With HSE06, we obtain for K2Re3S6 [C2/c] (carriers: electrons) a smallest vertical energy difference, up to 5 eV, between the electron band and the next band near the conduction band edge in HSE06 of 0.00 eV.

With HSE06, we obtain for wurtz-kesterite Ag2ZnSiS4 (carriers: electrons) a smallest vertical energy difference, up to 5 eV, between the electron band and the next band near the conduction band edge in HSE06 of 1.10 eV.

With HSE06, we obtain for Sr3Cu2Sc2O5S2 [I4/mmm] a smallest vertical energy difference, up to 5 eV, between the electron band and the next band near the conduction band edge in HSE06 of 0.60 eV.

With HSE06, we obtain for La2CrO6 [C2/c] a smallest vertical energy difference, up to 5 eV, between the electron band and the next band near the conduction band edge in HSE06 of 0.00 eV.